Calculated properties

RPBE on rescaled r2SCAN geometries predicts that a free-standing 0.43 nm thick (111) film of AlRh (Pm3̄m, No. 221) (5-atomic-layer slab, Al termination on both surfaces, 300 K, current ∥ [12̄1]) (remark: not checked against measurements) has a ballistic conductance per width G/W at -0.2 eV relative to the Fermi level of 6.08 G₀/nm, a ballistic conductance per width G/W at -0.1 eV relative to the Fermi level of 4.26 G₀/nm, a ballistic conductance per width G/W at +0.1 eV relative to the Fermi level of 3.76 G₀/nm and a ballistic conductance per width G/W at +0.2 eV relative to the Fermi level of 3.28 G₀/nm. HSE06 on r2SCAN geometries predicts that an O atom (bonded to 1 In and 2 Ga; 3.96 Å from the defect) at interstitial H (charge +1; as a hydroxyl; nearest metals Ga at 2.4 Å, In at 2.6 Å, Ga at 2.7 Å, In at 2.7 Å and Ga at 2.8 Å) in amorphous InGaO_x (In/Ga = 2/1) (remark: such values missed their lab check; a learned potential made the glass) has a C_Q (e²qQ/h) of ¹⁷O of 6.08 MHz. DD-r2SCAN + one-dimensional multiphonon theory with HSE06 coupling predicts that N_O in hexagonal La₂O₃ (spin state with total moment 0 μB for defect charge +1 and 1 μB for defect charge 0, metastable form of the defect at charge 0) (remark: one charge is never the lowest (negative U); from an extrapolated curve; such values missed their lab check badly, and real capture can be far faster) has a direct NMP electron capture cross section, 300 K, charge state +1 of 2.7e-14 cm². RPBE predicts that a lone Re ad-atom on Ag(111) (remark: the same calculation in r2SCAN+rVV10 missed its lab check on barriers) has a surface migration energy by the hopping mechanism, easiest direction of 0.047 eV. B2GP-PLYP-D3(BJ)//ωB97X-D3(BJ) gives the gas-phase dissociative electron attachment e⁻ + MgCpPh → MgCp + Ph⁻ (remark: not checked against measurements) a thermodynamic threshold energy at 0 K of 2.15 eV. r2SCAN+rVV10 predicts that rutile TiO2 with 1 Gd for Ti and 1 interstitial H in 16 formula units (lowest arrangement found, stress-free, space group P1, the ideal rutile cell's axes a ≤ b) (remark: not checked against measurements; the rutile cell can't hold a distortion that may lower it; undoped rutile TiO2 comes out much too soft; includes local shifts around the defects) has an average Ti polar off-centering along a of 0.011 Å, a mean polar displacement Δ_Ti along b of 0.024 Å and a mean polar off-centring of titanium along the c axis of 0.029 Å. rev-vdW-DF2 predicts that CH₂C(CH)O(ads) → CH₂C(C)O(ads) + H(ads) on RuAl(110) with mixed Al/Ru termination has a TS C···H distance (bond cleavage) of 1.44 Å, a transition-state imaginary-mode wavenumber with immobile slab atoms, sign dropped of 705 cm^-1, a net adsorbate charge at the transition state from Bader analysis of -1.42 e and a ZPE correction to the forward barrier of -0.13 eV. r2SCAN+rVV10 predicts that the etch step (*O)3Si(OH) + HCl(g) → (*O)2SiCl(OH) + *OH (HCl breaking the Si-O back bond) on amorphous SiO2 with 1.4 free OH per nm² (at the Si that starts bonded to O at 1.62, O at 1.63, O at 1.65 and O at 1.66 Å, whose 1.66 Å bond breaks, 1.45 nm² cell) (remark: this method missed its lab check on barriers; one patch of a glass that a learned potential made; one site of one small amorphous model; the surface is metastable, as it has a lower form) has an activation energy from the adsorbed state of 0.81 eV, a ΔETS vs. isolated reactants of 0.42 eV and an Ea (reverse) of 1.87 eV. TASK on r2SCAN+rVV10 geometries predicts that (0001)-oriented wurtzite AlN between shorted (001)-oriented palladium electrodes (8 cation layers thick, fcc Pd strained to match the film, abrupt interfaces, single domain) (remark: the same calculation in r2SCAN+rVV10 missed its lab check; includes any change in the interface's bonding) has a switching-induced shift of the electron injection barrier (P away from minus toward the electrode) of 0.53 eV. HSE06 predicts that Ga on As's site next to interstitial Li in zinc-blende GaAs (F-43m) (in its lowest form at each charge) has a ΔEf (q = 0) at a hydrostatic volume change ΔV/V0 = -1.5% of 79 meV, a ΔEf (q = 0) at a hydrostatic volume change ΔV/V0 = +1.5% of -79 meV, an E_f(ε) − E_f(0) for charge state q = 0, biaxial strain ε = -2% in the (001) plane, most favorable orientation of 64 meV, an E_f(ε) − E_f(0) for charge state q = 0, biaxial strain ε = +2% in the (001) plane, most favorable orientation of -164 meV, a change in defect formation energy at -1% strain under uniaxial stress along [110] for charge state 0, most favorable orientation of -16 meV and a change in defect formation energy at +1% strain under uniaxial stress along [110] for charge state 0, most favorable orientation of -51 meV. LC-ωPBE-D3(BJ)/SMD//B3LYP-D4 with no outer waters gives the aqueous conversion of [Pt(C3H2O4)(OH)(H2O)]⁻ (square planar, singlet, ligand bound by 2 carboxyl O) to [Pt(C3H3O4)(OH)2(H2O)]⁻ (square planar, singlet, ligand bound by 1 carboxyl O, protonated at carboxyl O) (balanced by liquid water; ligand, in any protonation state: malonate) (remark: not checked against measurements) a ΔG⦵ at 25 °C of 39.7 kJ mol⁻¹. transition-state theory with Eckart tunneling on ωB97M-V//ωB97X-D3(BJ) predicts that the reaction of GeH(NH₂)₃ with NH₃ to form Ge(NH₂)₄ and H₂ in the gas phase (remark: this method missed its lab check on rates) has a common logarithm of the limiting high-pressure reaction probability per collision at 100 °C of -26.7, a common logarithm of the limiting high-pressure reaction probability per collision at 200 °C of -22.2, a common logarithm of the limiting high-pressure reaction probability per collision at 300 °C of -19.3 and a common logarithm of the limiting high-pressure reaction probability per collision at 400 °C of -17.1. PBEsol predicts that layered hexagonal phase of BeO with a zinc cation fraction of 25%, constrained to stay flat (σ = 0, single SQS configuration, Be₃₆Zn₁₂O₄₈) (remark: not checked against measurements) has a lattice parameter a of 2.854 Å and a unit-cell dimension along the c axis of 4.964 Å. r2SCAN with half a core hole gives a random O atom in amorphous indium gallium zinc oxide with an atomic ratio of In:Ga:Zn = 1:3:2 (defect-free) (remark: such values missed their lab check; a learned potential made the glass) a normalized first moment of the O K-edge absorption spectrum over 528–548 eV (1 eV broadening, calibrated to the measured ZnO peak, 64-site average) of 539.06 eV, a centroid energy Ec of the O K-edge X-ray absorption spectrum (integration window 528–548 eV, 1 eV broadening, measured ZnO peak as energy calibrant, smallest value for 64 sites) of 538.43 eV, a normalized first moment of the O K-edge XAS over 528–548 eV (1 eV broadening, energy axis aligned to the experimental ZnO peak, highest of 64 sites) of 539.71 eV, a site-to-site scatter of the normalized first moment of the O K-edge absorption spectrum (1σ, 64 sites) of 0.28 eV, a centroid of the O K-edge X-ray absorption spectrum from 528 to 548 eV, broadened by 1 eV, aligned to the experimental peak of ZnO and averaged over the 17 O sites coordinated by 2 Ga and 1 Zn of 539.18 eV and a site-averaged O K-edge XANES centroid for O coordinated by 3 Ga (7 sites, range 528–548 eV, broadening 1 eV, aligned to the experimental ZnO peak) of 539.27 eV. r²SCAN gives a free-standing 0.87 nm diameter [100] nanowire of Ru₂Si (Pnma, No. 62) (24-atom Ru₁₆Si₈ repeat unit) a proportion of bulk bonds up to 2.94 Å long missing from the unrelaxed as-cut structure of 28 % and a ratio of undercoordinated to total atoms Nuc/N_tot for the ideal bulk truncation of 75 %. r²SCAN gives a Zn atom (bonded to 5 O at 2.02 to 2.27 Å) in amorphous indium gallium zinc oxide with an atomic ratio of In:Ga:Zn = 10:1:1 (defect-free, melt-quenched sample 6) (remark: such values missed their lab check; a learned potential made the glass) a ⁶⁷Zn quadrupolar coupling constant C_Q of 16.7 MHz and an asymmetry ηQ of the quadrupole coupling tensor of 0.52.